Simulation summary

As measured, TiO2 (anatase, I41/amd) has an electron mass of 1 m_e (smallest effective mass, slightly oxygen-deficient). hybrid DFT (HSE06) gives rutile TiO2 (space group P42/mnm) (remark: doubtful) a CBM effective mass of 0.85 m₀.